Computed values

MgZn7S8 (space group P3m1) by MACE-MPA-0 (machine-learned potential) => formation energy -0.88 eV/atom
monoclinic Al2Ga2InAsSb4 (space group C2, monoclinic) by PBEsol => energy of mixing from Ga3Al2AsSb4 and In3Al2AsSb4 in the Imm2 structure 5.091 meV/atom
tetragonal GaInSc2N4 (space group I4/mmm, tetragonal) by PBE => lattice constant a 4.518 Å, lattice constant c 9.018 Å
rhombohedral HgMgSe2 (space group R3m, rhombohedral) by SevenNet-0 (machine-learned potential) => volume 28.9 Å³/atom